First-principles data

DFT-r2SCAN predicts that MnPt6In (space group #225) has a plasma frequency ω_p of 4.76 eV, a r.m.s. Fermi speed of 3.79 ×10⁵ m/s and a resistivity–mean free path product (ρλ) of 8.89 ×10⁻¹⁶ Ω m².

DFT-r2SCAN predicts that La2Cu4ZnSi3 (space group #115) has a plasma frequency ω_p of 4.51 eV, a r.m.s. Fermi speed of 5.90 ×10⁵ m/s, a resistivity–mean free path product (ρλ) of 15.0 ×10⁻¹⁶ Ω m², an ω_p,min of 3.84 eV, a Drude plasma energy (maximum over directions) of 4.81 eV and a resistivity scaling figure of merit ρλ for the best axis of 13.0 ×10⁻¹⁶ Ω m².

DFT-r2SCAN gives Sc6Au5Sn (space group #71) a plasma frequency ω_p of 3.88 eV, a r.m.s. Fermi speed of 4.37 ×10⁵ m/s, a resistivity–mean free path product (ρλ) of 15.2 ×10⁻¹⁶ Ω m², an ω_p,min of 3.28 eV, a Drude plasma energy (maximum over directions) of 4.24 eV and a resistivity scaling figure of merit ρλ for the best axis of 12.9 ×10⁻¹⁶ Ω m².

DFT-r2SCAN predicts that CaLaPdSi3 (space group #69) has a plasma frequency ω_p of 1.88 eV, a r.m.s. Fermi speed of 3.84 ×10⁵ m/s, a resistivity–mean free path product (ρλ) of 58.6 ×10⁻¹⁶ Ω m², an ω_p,min of 1.58 eV, a Drude plasma energy (maximum over directions) of 2.33 eV and a resistivity scaling figure of merit ρλ for the best axis of 41.0 ×10⁻¹⁶ Ω m².

DFT-r2SCAN gives Sc2CoGa8 (space group #123) a plasma frequency ω_p of 4.92 eV, a r.m.s. Fermi speed of 7.06 ×10⁵ m/s, a resistivity–mean free path product (ρλ) of 15.0 ×10⁻¹⁶ Ω m², an ω_p,min of 3.55 eV, a Drude plasma energy (maximum over directions) of 5.48 eV and a resistivity scaling figure of merit ρλ for the best axis of 12.5 ×10⁻¹⁶ Ω m².

DFT-r2SCAN predicts that Rh2TaIn (space group P4/mmm) has a plasma frequency ω_p of 5.34 eV, a r.m.s. Fermi speed of 5.60 ×10⁵ m/s, a resistivity–mean free path product (ρλ) of 10.7 ×10⁻¹⁶ Ω m², an ω_p,min of 4.98 eV, a Drude plasma energy (maximum over directions) of 6.00 eV and a resistivity scaling figure of merit ρλ for the best axis of 10.7 ×10⁻¹⁶ Ω m².

DFT-r2SCAN predicts that Mg4Rh5Sn (space group #123) has a plasma frequency ω_p of 5.27 eV, a r.m.s. Fermi speed of 7.16 ×10⁵ m/s, a resistivity–mean free path product (ρλ) of 13.1 ×10⁻¹⁶ Ω m², an ω_p,min of 3.94 eV, a Drude plasma energy (maximum over directions) of 5.82 eV and a resistivity scaling figure of merit ρλ for the best axis of 10.5 ×10⁻¹⁶ Ω m².

DFT-r2SCAN gives MgAg6In (space group #123) a plasma frequency ω_p of 7.48 eV, a r.m.s. Fermi speed of 11.9 ×10⁵ m/s, a resistivity–mean free path product (ρλ) of 10.9 ×10⁻¹⁶ Ω m², an ω_p,min of 7.34 eV, a Drude plasma energy (maximum over directions) of 7.77 eV and a resistivity scaling figure of merit ρλ for the best axis of 10.2 ×10⁻¹⁶ Ω m².